| Formula | Symmetry | Case | Functional | Result |
|---|---|---|---|---|
| TaGeSb | P4/nmm | - | vdW-DF3-opt2 | DOS within ~0.2 eV of EF 0.313 states/eV per atom |
| In₂Zn | Fm3̄m | - | LDA+SOC | DOS within ~0.2 eV of EF 0.368 states/eV per atom |
| 211 MAX phase AlV₂C | - | -2.4% biaxial strain in the (11-20) plane, other dimensions held | vdW-DF2 | DOS within ~0.2 eV of EF 0.585 states/eV per atom; energy relative to the unstrained structure 18.50 meV/atom; mean in-plane normal stress in the tension-positive convention -10.30 GPa |
| AuSi₄Sb₂ | C2/m | -1% biaxial strain in the (001) plane | HISS | DOS within ~0.2 eV of EF 0.209 states/eV per atom; energy relative to the unstrained structure 2.261 meV/atom; mean in-plane normal stress in the tension-positive convention -1.782 GPa |
| Mo₂La₂C₃ | C2/m | - | DFT (r2SCAN) | DOS within ~0.2 eV of EF 0.390 states/eV per atom |
| Ir₅Ta | C2/m | on the lattice of TaPt5 | DFT (PBEsol) | DOS within ~0.2 eV of EF 0.932 states/eV per atom; GH 173.0 GPa; Hill Young's modulus EH 429.2 GPa; Poisson's ratio from the Hill-averaged bulk and shear moduli 0.241; longitudinal wave speed cL in a polycrystal 4.948 km/s; polycrystalline transverse sound velocity 2.891 km/s |
| Sn₄Ca₂Eu | Immm | - | PBEsol+SOC | DOS within ~0.2 eV of EF 0.777 states/eV per atom; highest spin magnetic moment among all atomic sites 6.556 Bohr magnetons; highest atom-resolved orbital moment mL in absolute value 0.256 Bohr magnetons |
| AuSrGe₂ | Cmcm | +1% biaxial strain in the (001) plane | BEEF-vdW | DOS within ~0.2 eV of EF 0.369 states/eV per atom |
| PdCu3Au | Cm | at 4 GPa | DFT (r2SCAN) | DOS within ~0.2 eV of EF 0.302 states/eV per atom |
| Ag₃Ta₅ | C2/m | - | DFT (r2SCAN) | DOS within ~0.2 eV of EF 0.806 states/eV per atom |
| Au₄Pd₃La₂ | Fmmm | -3% biaxial strain in the (100) plane | DFT (PBEsol) | DOS within ~0.2 eV of EF 0.398 states/eV per atom; energy relative to the unstrained structure 29.68 meV/atom; mean in-plane normal stress in the tension-positive convention -8.625 GPa |
| PtAuAg2 | R-3m | +2.4% uniaxial strain along [0001], other dimensions held | BEEF-vdW | DOS within ~0.2 eV of EF 0.353 states/eV per atom; avg. Fermi velocity vF 9.529 10⁵ m/s |